First-principles data

formula & space group & functional & remark & mixing energy relative to InGaN$_{2}$ and YGaN$_{2}$ in the P3m1 structure [meV atom⁻¹] \\
\hline
Y2InGa3N6 & P31m & r²SCAN & doubtful: it includes the strain energy of another functional's geometry & -0.624 \\